With r²SCAN, we obtain for Si substituting for Mo at the coincidence interface of tetragonal MoSi2(110) with N-terminated wurtzite AlN(000-1) (substituting on the most compressed Mo site, one antisite atom per 0.71 nm², matched at 4:9 surface cells, rotated by 0.1°, AlN strained by -2.8% and -3.1%) (remark: not checked against measurements; an idealized interface, with no sites tried inside the AlN) an energy of the segregated solute minus that of the solute on a substitutional site in bulk MoSi2 of -5.03 eV.
With r²SCAN+rVV10, we obtain for vacancy-compensated Gd-doped Pca2₁ HfO2, Gd on 12.5% of cation sites and vacancies on 3.12% of O sites (unstressed, disorder represented by a single Hf28Gd4O62 quasirandom cell) a mean Bader net atomic charge on gadolinium of 2.21 e, a mean Bader net atomic charge on hafnium of 2.72 e and a mean Bader net atomic charge on oxygen of -1.37 e.
With LAK on r²SCAN geometries, we obtain for Mo-doped SnO2 (P42/mnm, 6.25% of Sn sites substituted, 1.7×10²¹ cm⁻³) (non-SOC calculation, ordered array of neutral impurities, host at its undoped r2SCAN lattice constants) (remark: not checked against measurements; other states lie between the host-like edges) a calculated minimum filled-to-empty band gap E_gap of the doped material across the Brillouin-zone sampling points of 0.240 eV.
Calculations on t-HfO2:Fe (P42/nmc) with 6.25% Fe on the cation sublattice and 1.56% charge-compensating V_O on the O sublattice (unstressed, disorder represented by a single Hf30Fe2O63 quasirandom cell) with r²SCAN+rVV10 (remark: the tetragonal cell is distorted, and is tetragonal only on average) yield a mean Born dynamical charge of Fe of 3.41 e, a mean Born dynamical charge of Hf of 5.21 e and a mean Born dynamical charge of O of -2.59 e.
Calculations on the reaction SiH2N(C(CH3)(NCH3))(CH3)* → Me-amd* + SiH2* on Ni-terminated δ-Ni2Si(100) (axes b < a < c) (Me-amd: N,N'-dimethylacetamidinate) with optB88-vdW//rev-vdW-DF2 (remark: the same calculation in rev-vdW-DF2 missed its lab check; no saddle was found on the path) yield a barrier along the proposed path, relative to the adsorbed reactant of 0.44 eV.
Calculations on one Ti atom on free-standing monolayer 1T-HfS2 with two S vacancies, one in each face and as close as they can be with r²SCAN+rVV10 (remark: this method missed its lab check; the highest hop lies on one face, not in the crossing) yield a relative energy of the permeation transition state (reference: isolated atom) of -2.69 eV, a ΔETS for passing through the sheet (ref. bulk Ti) of 2.18 eV and an energy at the top of the pass-through path measured from the adatom state on the pristine monolayer of 1.40 eV.
With ωB97M-V//ωB97X-D3(BJ), we obtain for dissociative ionization of gas-phase TiF2(NH2) by electron impact to give TiF(NH2)⁺ + F + 2e⁻ (remark: not checked against measurements) a thermodynamic energy threshold E_thr at 0 K of 13.45 eV.
Calculations on tellurium replacing phosphorus at the intrinsic stacking fault on the (111) plane in AlP (space group No. 216) (net charge +1, measured from its energy in the bulk on whichever side of the polar fault is lower in energy) with HSE06 on r²SCAN geometries (VASP) (remark: not checked against measurements; uncertain by about 0.005 eV from the potential step across the fault) yield a site energy E_site in hexagonal (ABA) stacking at a distance of 0.4 Å from the central plane of the fault in the anion-face direction of 0.038 eV, an E_site at d = 2.8 Å from the fault center (cation-face side, hexagonal layer) of -0.004 eV and a site energy ΔE in a cubic stacking environment, 5.9 Å from the centre of the planar defect towards the cation-terminated face of -0.014 eV.
With harmonic transition-state theory on optB88-vdW//rev-vdW-DF2, we obtain for splitting of chemisorbed Si2Cl6 into adsorbed SiCl2SiCl3 and a chlorine adatom on Si-terminated C54-type TiSi2(111) (remark: the same calculation in rev-vdW-DF2 missed its lab check on barriers) a log10 kf(200 °C) in s⁻¹ of 7.6, a log10 kf(300 °C) in s⁻¹ of 8.4, a log10 kf(400 °C) in s⁻¹ of 9.0, a log10 of the site-normalized backward rate constant in s⁻¹ at unit coverages, 300 °C of 0.8 and a base-10 logarithm of the reactive sticking coefficient at 300 °C of -3.4.
With transition-state theory on ωB97M-V//r²SCAN+rVV10, we obtain for B2H6 adsorbed on amorphous SiO2 surface with an OH density of 4.1 nm⁻² (1.45 nm² supercell) (remark: not checked against measurements; one patch of a glass that a learned potential made; the slab has a lower form) an activation energy of non-dissociative desorption at 250 °C (Arrhenius) of 0.30 eV, a log10(k_des/s⁻¹) for molecular desorption at 150 °C of 10.9, a log10(k_des/s⁻¹) for molecular desorption at 250 °C of 11.6, a log10(k_des/s⁻¹) for molecular desorption at 350 °C of 12.1 and a log10(k_des/s⁻¹) for molecular desorption at 450 °C of 12.4.
Calculations on wurtzite AlN with Zn on 8.33% of the cation sites and Si on 8.33% of the cation sites (stress-free, one quasi-random Al40Zn4Si4N48 cell, uniform polarization reversal through the layered hexagonal structure) with r²SCAN (remark: the same calculation in r2SCAN+rVV10 missed its lab check; real films switch at far lower fields) yield an intrinsic coercive field for forward switching, from the steepest slope of the energy path of 35.5 MV/cm and a homogeneous-switching coercive field from the path's steepest slope, backward of 35.7 MV/cm.
Calculations on single Sc adatom on a free-standing h-BN monolayer containing a single N vacancy with rev-vdW-DF2 on r²SCAN+rVV10 geometries (remark: the same calculation in r2SCAN+rVV10 missed its lab check; a lower state that displaces an atom of the sheet isn't counted) yield an Eb at the lowest-energy site, relative to the free atom (positive = bound) of 2.35 eV and an energy at the most stable site relative to an adatom on the pristine sheet of -1.82 eV.
Calculations on the gas-phase dissociative electron attachment e⁻ + BCl(NMe3) → BCl⁻ + NMe3 with PBE0-D3(BJ)//ωB97X-D3(BJ) (remark: not checked against measurements) yield a thermodynamic energy threshold E_thr at 0 K of 0.51 eV.
Calculations on a Zn atom (bonded to 4 O; 3.20 Å from the defect) at an O vacancy holding one H (charge -1; as H on metal; the missing O was bonded to 1 In and 3 Zn; nearest metals Zn at 1.7 Å, In at 2.0 Å, Zn at 2.3 Å, Zn at 3.1 Å and Zn at 3.2 Å) in amorphous InGaZnO4 of low density (4.75 g/cm³) with r²SCAN (remark: not checked against measurements; a learned potential made the glass; it may ionize in a larger cell; metals trap two of the electrons, and in HSE06 such forms are almost never as stable as charge +1; without the cell's charged background, about 0.2 eV higher per unit of positive charge; with the core hole its sign may differ) yield a Zn 1s XPS binding energy shift (initial-state approximation) referenced to the mean of all Zn sites in the defect-free film of -0.16 eV and an initial-state Zn 1s core-level shift (CLS) from the same atom's binding energy in the pristine structure of -0.14 eV.
Calculations on a homonuclear pair of neutral beryllium atoms in isolation (pair potential normalized to the Coulomb repulsion of the bare nuclei, lowest electronic state obtained) with scalar-relativistic r²SCAN (remark: not checked against measurements) yield a ratio of the interatomic potential to the unscreened nuclear Coulomb repulsion at 1.2 Å of 0.0316, a ratio of the interatomic potential to the unscreened nuclear Coulomb repulsion at 1.3 Å of 0.0242, a ratio of the interatomic potential to the unscreened nuclear Coulomb repulsion at 1.4 Å of 0.0183, a ratio of the interatomic potential to the unscreened nuclear Coulomb repulsion at 1.5 Å of 0.0119, a ratio of the interatomic potential to the unscreened nuclear Coulomb repulsion at 1.6 Å of 0.00696 and a ratio of the interatomic potential to the unscreened nuclear Coulomb repulsion at 1.8 Å of 0.00108.
With optB88-vdW//rev-vdW-DF2, we obtain for SiH2SiH2 on Si-terminated TiSi(210) (b < c < a setting) (remark: the same calculation in rev-vdW-DF2 missed its lab check) a formation energy ΔEf with respect to gaseous SiH4 and H2 of -1.43 eV.
With ωB97M-V/SMD//B3LYP-D4, we obtain for the wet-etch step in which H3PO4(aq) cleaves the Ga-O bond of Ga(OH)2(H2O)-OSn(OH)3 (a cluster standing in for IGZO, ITO or another oxide of In, Ga, Zn or Sn) (1 M etchant, 3 more waters treated explicitly, bond from the metal to the incoming group forms first) (remark: this method missed its lab check; no saddle was found, so a constrained structure stands in for it; includes the metal's uptake of water; the metal may hold too few waters; forms with a further bridge, which can be much lower, were left out) a TS2 electronic energy (Ga-O bond breaks, vs. free reactants) of -133.7 kJ mol⁻¹.
Calculations on an O atom (bonded to 2 In and 1 Ga at 1.80 to 2.10 Å) in amorphous In-Ga-Zn-O (In:Ga:Zn = 2:2:1) (non-defective cell, melt-quench realization 2) with LAK on r²SCAN geometries (remark: such values missed their lab check; a learned potential made the glass) yield a ¹⁷O quadrupole coupling C_Q (eQV_zz/h) of 4.87 MHz.
With rev-vdW-DF2, we obtain for the splitting of adsorbed CO into C and O adatoms on Ni/Si-terminated NiSi(111) (remark: not checked against measurements; the surface itself rearranges) an energy change of the surface reaction, each species adsorbed on its own of -1.06 eV.
With scalar-relativistic ωB97M-V, we obtain for an isolated pair of neutral Ne and Mn atoms (lowest electronic state found, relative to the separate atoms) (remark: not checked against measurements) an energy relative to the separated atoms at R = 0.4 Å of 1022.9 eV, an energy relative to the separated atoms at R = 0.45 Å of 716.7 eV, an energy relative to the separated atoms at R = 0.5 Å of 512.2 eV, an energy relative to the separated atoms at R = 0.6 Å of 280.1 eV, an energy relative to the separated atoms at R = 0.7 Å of 168.0 eV and an energy relative to the separated atoms at R = 0.8 Å of 108.5 eV.
Calculations on the reaction [C2H5O]* + Ru(tmm)(CO)3 → [C2H5O]Ru(tmm)(CO)2* + CO (Ru(tmm)(CO)3 = tricarbonyl(trimethylenemethane)ruthenium) at a full inhibitor layer of ethanol (bound by EtOH → C2H5O* + ½ H2; 6.7 per nm²), less one molecule per cell, on clean (100)-oriented TiN surface (1.78 nm² supercell) with r²SCAN+rVV10 (remark: not checked against measurements; from a constrained structure, not a true saddle) yield an ETS − E(separated reactants) of 3.15 eV and an Ea from the adsorbed state of 3.74 eV.
With r²SCAN, we obtain for Al on Hf's site next to Al on Zr's site in HfZrO4 (space group Pc) (polar orthorhombic phase, Hf and Zr in alternate (001) planes, charge -2, atom: Al with 6 O at 1.88 to 2.16 Å, part of the defect) a ground-state Bader charge of Al of 2.52 e.
Calculations on perovskite-phase LaLuO3 (P21/m phase, (001) film, biaxial strain of -2%, a ≤ b in pseudocubic notation) with r²SCAN+rVV10 (remark: this method missed its lab check; r2SCAN+rVV10 missed a lab check of how strain shifts anatase's soft mode) yield a polar soft-mode frequency ωSM along a of 137 cm^-1, a wavenumber of the soft transverse optical phonon polarised along b of 78 cm^-1, a soft-mode wavenumber along c of 77 cm^-1, a Δε_soft/ε_ion along a of 0.18, a b-axis soft-mode contribution normalized to the b-axis ionic dielectric constant of 0.12 and a fraction of the c-axis ionic permittivity due to the soft mode of 0.15.
With ωB97M-V//ωB97X-D3(BJ), we obtain for the gas-phase dissociation In(hmds)⁻ → In + hmds⁻ (hmds: bis(trimethylsilyl)amido) (remark: not checked against measurements) a D(0 K) of 1.22 eV.